Simulation summary

compound & case & method & remark & forward intrinsic coercive field (maximum-slope estimate from the switching path) [MV/cm] & backward intrinsic coercive field (maximum-slope estimate from the switching path) [MV/cm] \\
\hline
Hf0.5Zr0.5O2:Mg (Pca2₁, 6.25% cation-site substitution, 3.12% of O sites vacant for charge balance) & stress-free, one quasi-random Hf15Zr15Mg2O62 cell, uniform polarization reversal with the polar and spacer layers swapping roles & r2SCAN+rVV10 & this method missed its lab check; real films switch at far lower fields & 9.2 & 5.2 \\